Crystal  Symmetry  Case  Method  Result
ReSTe  R3m  lattice parameters set to WSTe values  PBE+D3(BJ)  DOS within ~0.2 eV of EF 0.638 states/eV per atom; avg. Fermi velocity vF 4.061 10⁵ m/s
SnNiLaH₂  P6₃/mmc  -1.5% [0001] uniaxial strain  GGA-PBE  DOS within ~0.2 eV of EF 0.369 states/eV per atom; E(ε) − E(0) 0.852 meV atom⁻¹; tension-positive uniaxial stress -1.409 GPa